First-principles data

solid Ag(C8H23Si3)(C11H20N2) (C8H23Si3 has SMILES CC[Si-]([Si](C)(C)C)[Si](C)(C)C, C11H20N2 has SMILES CC(C)(C)n1[c-][n+](C(C)(C)C)cc1) (molecular crystal in the P-1 structure, primitive cell of 2 formula units) was studied in r2SCAN-D4//rev-vdW-DF2 (remark: the same calculation in rev-vdW-DF2 missed its lab check on differences between like compounds; melting and decomposition are ignored; this method overstates metal-organics' vapor pressures, on average over tenfold; a very soft mode may overstate the entropy and pressure), where its decimal logarithm of the saturated vapour pressure in Pa at 150 °C equals 2.7, its decimal logarithm of the saturated vapour pressure in Pa at 200 °C equals 4.4 and its decimal logarithm of the saturated vapour pressure in Pa at 250 °C equals 5.8.